Computed values

According to r²SCAN, Ta₆AlSn (Pm3̄) (fixed Ta₆AlGe cell) has a mean distance to the nearest neighbour of 2.627 Å and a mean distance from the Sn site to its 12 nearest neighbours of 2.895 Å.
According to GGA-PBEsol, YPdGe₂ (R3̄m) has a bulk modulus of 106 GPa.
According to r2SCAN+rVV10, Li4Sr3SnSiN6 (Cm) (remark: doubtful: it includes the strain energy of another functional's geometry) has a formation energy of -0.89 eV per atom.
According to WC, HfVGa (Imma) has a density of states within about 0.2 eV of the Fermi level of 0.961 states/eV per atom.